Co at the (221)[1-10] Σ9 STGB of fcc Rh, substituting for Rh, 1.15 solute atoms per nm² by r²SCAN + Landauer transport (remark: this method missed its lab check on pure metals' clean boundaries; what a magnetic solute adds depends strongly on the functional; may not be converged) → change in specific resistance relative to the clean grain boundary 0.011 fΩ m², RA product 0.415 fΩ m², electron reflection coefficient R (mean) 48.4 %, specific Landauer conductance (per unit area) 1.165 ×10¹⁵ S/m²